Calculated properties

Q: What does LDA on r2SCAN+rVV10 geometries give for a free-standing (100) film of 3 cation layers cut from anatase (I41/amd) TiO2 (bare) (remark: not checked against measurements; it may have no barrier to the lower form; these methods wrongly put other TiO2 phases below rutile; only metastable)?
A: The energy relative to bulk rutile (P42/mnm) is 708.4 meV per cation.

Task: estimate the CCSD(T)//ωB97X-D3(BJ) result for the gas-phase dissociation ZnCl(OMe) → Zn(OMe) + Cl (remark: not checked against measurements).
Answer: bond dissociation energy (BDE) at 0 K 4.53 eV

Task: estimate the RPBE on r2SCAN+rVV10 geometries result for V adatom on a free-standing 1T-PtSe2 monolayer containing a single top-layer Se vacancy (remark: not checked against measurements).
Answer: energy barrier for penetration through the sheet from above, measured from the landing site 2.27 eV and activation energy for passing through the sheet from below, starting from the landing site 0.01 eV

Task: estimate the ωB97M-V without VV10//ωB97X-D3(BJ) result for gaseous YMe (name: methylyttrium).
Answer: μ 1.16 D

Q: What does HSE06 ΔSCF on r2SCAN+rVV10 geometries give for an N atom (in a molecule with no bond to the surface; bonded to 2 C and Zr; one of 4 alike) of intact adsorbed Zr(NEtMe)4 on amorphous SiO2 with 4.1 Si-CH3 per nm² (coverage 0.69 per nm²) (remark: not checked against measurements; one small patch, and a learned potential made the glass)?
A: The N 1s core-electron binding energy shift ΔCEBE relative to N with 2 C and Zr as bonded neighbours in Zr(NEtMe)4 vapour is -0.86 eV.

Task: estimate the r2SCAN+rVV10 result for a C atom (in C4H9S; bonded to 3 H and C) of reacted BuSH (split into C4H9S (on Ru) and H (on Ru)) on bare (0001)-oriented ruthenium surface (adsorbed at an areal density of 0.99/nm²) (remark: other products may be lower).
Answer: length of the C–H bond 1.09 Å, C–C bond length 1.52 Å and vertical position with respect to the top non-H surface atom prior to adsorption 3.6 Å

Task: estimate the PBEsol on r2SCAN geometries result for an extra Al atom in amorphous SiO2 of ordinary density, built by bond switching (charge +1, mean over cells) (remark: not checked against measurements; the glass is a bond-switching model; a lower path may be missing).
Answer: migration energy barrier to a distance of 10 Å, referenced to the lowest site 1.83 eV

Q: What does scalar-relativistic MP2 give for a pair of neutral Li and Br atoms in vacuum (lowest-energy state found, with respect to the isolated atoms) (remark: not checked against measurements)?
A: The energy relative to the separated atoms at R = 1 Å is 26.91 eV, the energy relative to the separated atoms at R = 1.1 Å is 17.83 eV, the energy relative to the separated atoms at R = 1.2 Å is 11.05 eV, the energy relative to the separated atoms at R = 1.3 Å is 6.084 eV, the energy relative to the separated atoms at R = 1.4 Å is 2.532 eV and the energy relative to the separated atoms at R = 1.5 Å is 0.042 eV.

Task: estimate the DD-PBE0 result for Cl on O's site in amorphous In-Zn oxide (In:Zn = 1:1) (at an O site originally bonded to Zn at 1.96 Å, In at 2.09 Å, In at 2.14 Å, Zn at 2.22 Å) (remark: a learned potential made the glass; not checked against measurements; one site in one model; includes a lasting rearrangement of the glass).
Answer: (+/-) level's depth below the conduction band minimum -0.86 eV

Q: What does r²SCAN give for a lattice O atom given an initial recoil energy in Al2O3 (corundum phase, site bonded to 4 aluminum atoms, 190-atom box at 0 K, one simulation with 39.1 eV transferred to the atom, knock-on in the [-0.23 1 -0.77 0.51] direction, 55° from head-on with a bonded neighbor, initial line of flight missing the oxygen atom 2.6 Å ahead by 0.7 Å) (remark: not checked against measurements)?
A: The highest potential energy of any trajectory frame, referenced to the ideal crystal is 29.41 eV.

Q: What does r2SCAN-D4//ωB97X-D3(BJ) give for the gas-phase dissociative electron attachment e⁻ + Si(CF3)F2 → Si(CF3)F + F⁻ (remark: not checked against measurements)?
A: The 0 K thermochemical limit for the reaction is 2.03 eV.

Task: estimate the transition-state theory with Eckart tunneling on ωB97M-V//ωB97X-D3(BJ) result for the metathesis reaction MoO2Br2 + AlH3 → MoH(O)2Br + AlH2Br in the gas phase (remark: not checked against measurements; in ωB97M-V at 300 °C it's limited by collisions, so only an upper bound; overstated, as the saddle lies below the reactants).
Answer: log10 of the ratio of reaction rate to collision rate at 100 °C in the high-pressure limit 0.0, log10 of the ratio of reaction rate to collision rate at 200 °C in the high-pressure limit 0.0, log10 of the ratio of reaction rate to collision rate at 300 °C in the high-pressure limit 0.0 and log10 of the ratio of reaction rate to collision rate at 400 °C in the high-pressure limit 0.0

Q: What does r2SCAN molecular dynamics give for one impact of a neutral 25 eV F atom on bare Mo(110) (incident along the normal, aimed at a point 0.1 Å from the highest Mo atom, on a line that passes 0.10 Å from Mo at the top and 1.47 Å from Mo 2.1 Å below the top, slab at 0 K, depths below the host's highest atom, negative above it) (remark: one trajectory, not a mean)?
A: The depth of the projectile at t = 0.5 fs is -3.06 Å, the depth of the projectile at t = 4.3 fs is -2.43 Å, the depth of the projectile at t = 7.9 fs is -1.80 Å, the depth of the projectile at t = 12.8 fs is -1.14 Å, the depth of the projectile at t = 19.7 fs is -1.72 Å and the depth of the projectile at t = 24.8 fs is -2.33 Å.

Q: What does r2SCAN+rVV10 give for an isolated Cu atom adsorbed on Ir(111) covered by two pseudomorphic Rh overlayers (remark: not checked against measurements; the program warned about an electronic state; the slab's magnetism may be an artefact; the added element's arrangement is assumed)?
A: The lowest-barrier direction's hop activation energy is 0.125 eV.

Task: estimate the r²SCAN result for an O atom (bonded to 2 In and 1 Ga; 3.85 Å from the defect) at interstitial H (charge +1; as a hydroxyl; nearest metals In at 2.4 Å, Ga at 2.6 Å, In at 2.7 Å, In at 2.9 Å and Ga at 3.2 Å) in indium gallium oxide (amorphous, 3 In per 1 Ga) (remark: such values missed their lab check; a learned potential made the glass).
Answer: ¹⁷O NMR quadrupolar coupling parameter C_Q 5.91 MHz and quadrupolar asymmetry parameter ηQ 0.16

Q: What does r2SCAN on HSE06 geometries give for a silicon–nitrogen divacancy (V_Si–V_N) in beta-Si3N4 (charge 0, spin 1/2, on the N site with 3 Si at a mean 1.73 Å, about Cs symmetry, nucleus: Si with 4 N at 1.63 to 1.77 Å, 4.28 Å from the atom with the most spin, mean of 2 alike)?
A: The site spin magnetisation (Voronoi-cell integration) is 0.003 electrons.